DFT results

Crystal; Symmetry; System; Method; Strain energy per atom [meV atom⁻¹]; Uniaxial stress σ (positive in tension) [GPa]
Cu3 In2 O6 Sc1; C2/m, #12; uniaxial strain ∥ [010]: +1.5%; GGA-PBEsol; 1.259; 2.104